DFT results

Crystal & Space group & System & Functional & Remark & Result \\
\hline
gas-phase reaction Mo(NtBu)2(NMe2)2 → Mo(NtBu)2H(NMe2) + MeN=CH2 & - & - & ωB97M(2)//PBE0-D3(BJ) & not checked against measurements & activation enthalpy at 298 K (one step) 179.9 kJ/mol \\
Al2Lu & Fd-3m & randomly located lutetium vacancy defects (V_Lu), 18% of Lu sites, equivalent to 5.9 per 100 total lattice sites, no thermal vibrations, isotropic average & r2SCAN + Kubo-Greenwood on PBEsol geometries & not checked against measurements & residual resistivity 88.1 μΩ cm; residual resistivity per defect concentration 15 μΩ cm per % of sites \\